Calculated properties

In$_{6}$NP$_{3}$Sb$_{2}$ (space group P3m1, no. 156)
functional: r²SCAN
lattice constant a: 4.211 Å
c: 20.96 Å
mass density: 5.361 g cm⁻³
mean NN distance: 2.519 Å
min. P–1NN distance: 2.518 Å
distance from P to its farthest first-shell neighbor: 2.596 Å

Ba$_{3}$Zr$_{2}$NbO$_{9}$ (space group P4/mmm, no. 123)
functional: SevenNet-0 (machine-learned potential)
elastic modulus C$_{44}$: 70.05 GPa
Poisson's ratio (Hill): 0.277
longitudinal wave speed c$_{L}$ in a polycrystal: 6.512 km s⁻¹
polycrystalline transverse sound velocity: 3.619 km s⁻¹
Debye characteristic temperature from elastic data: 485.6 K

wurtzite zinc oxide (space group P6$_{3}$mc, no. 186), -2% uniaxial strain along [0001]
functional: GGA-PBE
remark: doubtful
static dielectric constant: 11
experimental value: unstrained ZnO (P63mc): static permittivity 9 (300 K, bulk)

Li$_{2}$MnV$_{3}$O$_{8}$ (space group R3m, no. 160), on the lattice of Li2MnNb3O8
functional: GGA-PBEsol
magnetization M: 0.6 μ_B/atom